Calculated properties

HSE06 gives tetragonal (P42/nmc) HfO2 with Ag on 6.25% of the cation sites and compensating vacancies on 4.69% of the O sites (stress-free, one quasi-random Hf30Ag2O61 cell) (remark: not checked against measurements; the tetragonal cell is distorted, and is tetragonal only on average) a mean electronic dielectric constant of 4.37.

HSE06 predicts that P21/c HfO2 co-doped with 3.12% La and 3.12% Y on the cation sublattice, charge-compensated by vacancies on 1.56% of O sites (stress-free, Hf30LaYO63 SQS supercell, one configuration) (remark: not checked against measurements) has a mean electronic dielectric constant of 4.23.